First-principles data

Within WC, orthorhombic Zr3PdPt2Zn3In3 in #44 (remark: doubtful: it includes the strain energy of another functional's geometry) is found to have an enthalpy of mixing ΔH_mix from the F-43m end members ZrPtZnIn and ZrPdZnIn of -0.874 meV per atom.